monoclinic HfO2 (P21/c), La on Hf's site next to interstitial H, charge +1, spin 1/2, about C1 symmetry, nucleus: Hf with 7 O at 2.02 to 2.28 Å, 3.91 Å from the atom with the most spin
functional: PBEsol on HSE06 geometries
remark: the isotropic part lacks core polarization
isotropic component of the ¹⁷⁷Hf hyperfine tensor: 1.27 MHz
b(¹⁷⁷Hf) in A∥ = a + 2b: 3.55 MHz

HfO4Zr (Pc, monoclinic), Vac_O, polar orthorhombic phase, Hf and Zr in alternate (001) planes, charge +1, spin 1/2, on the O site with 1 Hf and 2 Zr at a mean 2.11 Å, about C1 symmetry, nucleus: Hf with 7 O at 2.04 to 2.27 Å, 6.48 Å from the atom with the most spin
functional: DD-PBE0 on HSE06 geometries
remark: the isotropic part lacks core polarization
isotropic component of the ¹⁷⁷Hf hyperfine tensor: 15.4 MHz
b(¹⁷⁷Hf) in A∥ = a + 2b: 0.49 MHz